DFT results

BaSrLaO3 (space group C2/c) / r2SCAN meta-GGA / volume per atom: 18.3 Å³/atom
Ti-Ni-Ga compound Ti5NiGa4 (space group P4/mmm, tetragonal) / r2SCAN meta-GGA / volume per atom: 15.0 Å³/atom